Simulation summary

Q: What does r2SCAN+rVV10 give for strontium manganese trioxide (SrMnO3) in Pnma?
A: The weighted surface energy of the Wulff shape is 1.06 J m⁻², the area fraction of the dominant facet family in the Wulff shape is 44 %, the particle flatness (Wulff model) is 1.05, the elongation of the equilibrium crystal shape is 1.98, the sphericity of the Wulff shape is 0.87 and the ΔEf (5 nm particle) is -2.553 eV/atom.

Task: estimate the r²SCAN result for potassium orthophosphate (K3PO4) in Pnma.
Answer: weighted surface energy of the Wulff shape 0.43 J m⁻², area fraction of the dominant facet family in the Wulff shape 45 %, particle flatness (Wulff model) 1.1, elongation of the equilibrium crystal shape 1.06, sphericity of the Wulff shape 0.92 and ΔEf (5 nm particle) -2.334 eV/atom

Q: What does r2SCAN+rVV10 give for Sc16Ni4KGe4Te16 in P-6m2?
A: The weighted surface energy of the Wulff shape is 0.37 J m⁻², the area fraction of the dominant facet family in the Wulff shape is 74 %, the particle flatness (Wulff model) is 5.19, the elongation of the equilibrium crystal shape is 1, the sphericity of the Wulff shape is 0.61 and the ΔEf (5 nm particle) is -1.126 eV/atom.

Task: estimate the r²SCAN result for Th6Pr4H6Se15 in P6_3/m.
Answer: weighted surface energy of the Wulff shape 0.43 J m⁻², area fraction of the dominant facet family in the Wulff shape 83 %, particle flatness (Wulff model) 1, elongation of the equilibrium crystal shape 2.8, sphericity of the Wulff shape 0.79 and ΔEf (5 nm particle) -1.717 eV/atom

Task: estimate the r2SCAN+rVV10 result for Pd3Se6S2 in R-3.
Answer: weighted surface energy of the Wulff shape 0.56 J m⁻², area fraction of the dominant facet family in the Wulff shape 51 %, particle flatness (Wulff model) 1, elongation of the equilibrium crystal shape 1.07, sphericity of the Wulff shape 0.93 and ΔEf (5 nm particle) -0.155 eV/atom

Task: estimate the r2SCAN+rVV10 result for Hf8Hg3B4Bi5 in P-6m2.
Answer: weighted surface energy of the Wulff shape 0.56 J m⁻², area fraction of the dominant facet family in the Wulff shape 74 %, particle flatness (Wulff model) 5.36, elongation of the equilibrium crystal shape 1 and ΔEf (5 nm particle) -0.310 eV/atom

Task: estimate the r²SCAN result for Ni33Ta8Te8 in P4mm.
Answer: weighted surface energy of the Wulff shape 0.41 J m⁻², area fraction of the dominant facet family in the Wulff shape 84 %, particle flatness (Wulff model) 9.02, elongation of the equilibrium crystal shape 1 and sphericity of the Wulff shape 0.46

Q: What does r²SCAN give for Cu3La4Si3I in P-6m2?
A: The weighted surface energy of the Wulff shape is 0.74 J m⁻², the area fraction of the dominant facet family in the Wulff shape is 49 %, the particle flatness (Wulff model) is 2.42, the elongation of the equilibrium crystal shape is 1, the sphericity of the Wulff shape is 0.83 and the ΔEf (5 nm particle) is -0.664 eV/atom.

Q: What does r²SCAN give for Zr3AlGe2Se3 in Pmmn?
A: The weighted surface energy of the Wulff shape is 0.64 J m⁻², the area fraction of the dominant facet family in the Wulff shape is 64 %, the particle flatness (Wulff model) is 3.79, the elongation of the equilibrium crystal shape is 1.01, the sphericity of the Wulff shape is 0.69 and the ΔEf (5 nm particle) is -1.020 eV/atom.

Task: estimate the r²SCAN result for Nd11As12Se11 in Pm.
Answer: weighted surface energy of the Wulff shape 0.45 J m⁻², area fraction of the dominant facet family in the Wulff shape 57 %, particle flatness (Wulff model) 2.82, elongation of the equilibrium crystal shape 1.01, sphericity of the Wulff shape 0.73 and ΔEf (5 nm particle) -1.504 eV/atom

Task: estimate the r²SCAN result for NaLi2Sc4W3Mo2Co2 in P4/mmm.
Answer: weighted surface energy of the Wulff shape 0.69 J m⁻², area fraction of the dominant facet family in the Wulff shape 73 %, particle flatness (Wulff model) 5.03, elongation of the equilibrium crystal shape 1, sphericity of the Wulff shape 0.61 and ΔEf (5 nm particle) 0.122 eV/atom

Q: What does r²SCAN give for strontium orthovanadate (Sr3V2O8) in R-3c?
A: The weighted surface energy of the Wulff shape is 0.75 J m⁻², the area fraction of the dominant facet family in the Wulff shape is 38 %, the particle flatness (Wulff model) is 1.12, the elongation of the equilibrium crystal shape is 1, the sphericity of the Wulff shape is 0.94 and the ΔEf (5 nm particle) is -3.042 eV/atom.

Q: What does r²SCAN give for cadmium zirconate (CdZrO3) in R-3?
A: The weighted surface energy of the Wulff shape is 1.03 J m⁻², the area fraction of the dominant facet family in the Wulff shape is 33 %, the particle flatness (Wulff model) is 1.72, the elongation of the equilibrium crystal shape is 1, the sphericity of the Wulff shape is 0.90 and the ΔEf (5 nm particle) is -2.599 eV/atom.

Q: What does r2SCAN+rVV10 give for ditantalum silicide (Ta2Si) in I4/mcm?
A: The weighted surface energy of the Wulff shape is 3.05 J m⁻², the particle flatness (Wulff model) is 1.09, the elongation of the equilibrium crystal shape is 1, the sphericity of the Wulff shape is 0.97 and the ΔEf (5 nm particle) is -0.248 eV/atom.

Q: What does r²SCAN give for Zr2ScBaN4 in R-3m?
A: The weighted surface energy of the Wulff shape is 0.94 J m⁻², the area fraction of the dominant facet family in the Wulff shape is 55 %, the particle flatness (Wulff model) is 1.62, the elongation of the equilibrium crystal shape is 1, the sphericity of the Wulff shape is 0.83 and the ΔEf (5 nm particle) is -1.637 eV/atom.

Task: estimate the r2SCAN+rVV10 result for Cu2CaSiS4 in I-42m (face: (0 0 1)).
Answer: weighted surface energy of the Wulff shape 0.60 J m⁻², area fraction of the dominant facet family in the Wulff shape 56 %, particle flatness (Wulff model) 1.35, elongation of the equilibrium crystal shape 1, sphericity of the Wulff shape 0.91 and ΔEf (5 nm particle) -0.909 eV/atom